* YLuTa2O8 (P2): DFT-PBE average distance from Y to its 8 nearest neighbors 2.403 angstrom, average distance from Lu to its 8 nearest neighbors 2.388 angstrom
* LaYSc2O6 (Pmn21): DFT-PBEsol average distance from Y to its 8 nearest neighbors 2.484 angstrom
* Y2TaNbO8 (C2, No. 5): DFT-PBE average distance from Y to its 8 nearest neighbors 2.376 angstrom
* LaYNb2O8 (P2, No. 3): DFT-r2SCAN average distance from Y to its 8 nearest neighbors 2.398 angstrom, average distance from La to its 8 nearest neighbors 2.474 angstrom